Simulation summary

Calculations on the band of the rock of SiH3 bonded to Si (one mode per cell) at the reacting site after the step Si2H6(g) → Si2H5* + H* (at the two atoms of one dimer (bare Si and bare C)) on pristine Si(001)(2×1) (2.4 nm² surface cell) with rev-vdW-DF2 (remark: not checked against measurements; the product may have lower forms) yield an out-of-plane IR intensity per cell of 6.9 km/mol.
With r2SCAN+rVV10, we obtain for the band of the skeletal bend at CH bonded to two C and Hf (mixed with the skeletal bend at Hf bonded to five C and three O; bend of CH bonded to two C and Hf; 2 modes per cell) at the reacting site after the step O-H* + (O)2Hf(C5H5)(NMe2)* → (O)3Hf(C5H5)* + HNMe2 (earlier: HfCp(NMe2)3 binds at O-H and loses NMe2 as HNMe2, then the grafted group loses NMe2 as HNMe2 to another O-H) on amorphous SiO2 with 4.1 OH per nm² (1.5 nm² cell) (remark: not checked against measurements; one small patch, and a learned potential made the glass; the product may have lower forms) an out-of-plane IR intensity per cell of 2.2 km/mol.
Calculations on the band of the symmetric C-H stretch of CH3 bonded to Si (3 modes per cell) at the reacting site after the step SiMe3(NMe2) → SiMe3* + NMe2* on Cu(100) with no preadsorbed species (1.0 nm² surface cell) with r2SCAN+rVV10 (remark: not checked against measurements; the product may have lower forms) yield an out-of-plane IR intensity per cell of 21 km/mol.
With rev-vdW-DF2, we obtain for the band of the rock of CH3 bonded to Si (mixed with the antisymmetric Si-C stretch of CH3 bonded to Si; the 3rd highest in wavenumber of 3 such; 2 modes per cell) at the reacting site after the step SiMe3(NMe2) → SiMe3* + NMe2* on bare Ge(100), with buckled dimers (p(2×2)) (1.3 nm² cell) (remark: not checked against measurements; the product may have lower forms) an out-of-plane IR intensity per cell of 0.3 km/mol.
With DFT-PBEsol, we obtain for the band of the Ga-O stretch of OH bonded to Ga and In (one mode per cell) at the reacting site after the step O-MoO2Cl* + H2O → O-MoO2(OH)* + HCl (earlier: MoO2Cl2 binds at O-H and loses Cl as HCl) on a-InGaZnO<sub>4</sub> surface at a coverage of 6.9 OH/nm² (1.2 nm² surface cell) (remark: not checked against measurements; one small patch, and a learned potential made the glass; the product may have lower forms) an out-of-plane IR intensity per cell of 4.7 km/mol.
With rev-vdW-DF2, we obtain for the band of the torsion of CH3 bonded to N (mixed with the symmetric Ru-N stretch of N bonded to two C and two Ru; motion of the slab's own bonds; one mode per cell) at the reacting site after the step SiMe3(NMe2) → SiMe3* + NMe2* on Ru(0001) surface with a (2×2) overlayer of O in hcp hollows at 0.25 ML coverage (1.0 nm² surface cell) (remark: not checked against measurements; the product may have lower forms) an out-of-plane IR intensity per cell of 1.0 km/mol.
With rev-vdW-DF2, we obtain for the band of the bend of OH bonded to two Al (mixed with the bend of OH bonded to two Al and Ru; the lower in wavenumber of 2 such; one mode per cell) at the reacting site after the step O-H* + RuCp2 → O-Ru(C5H5)* + CpH on hydroxylated α-Al2O3(0001), with 15.3 bridging OH per nm² (1.4 nm² cell) (remark: not checked against measurements; the product may have lower forms; less sure, as it couples to atoms that were held) an out-of-plane IR intensity per cell of 6.4 km/mol.
Calculations on the band of the C-C stretch of CH bonded to two C and Hf (mixed with the bend of CH bonded to two C and Hf; the 2nd highest in wavenumber of 3 such; 6 modes per cell) at the reacting site after the step N-H* + Hf(MeCp)2Me(OMe) → N-Hf(MeCp)2(OMe)* + CH4 on β-Si3N4(0001) with 6.0 NH2 and 6.0 NH per nm² (1.5 nm² cell) with DFT-PBEsol (remark: not checked against measurements; the product may have lower forms) yield an out-of-plane IR intensity per cell of 8.9 km/mol.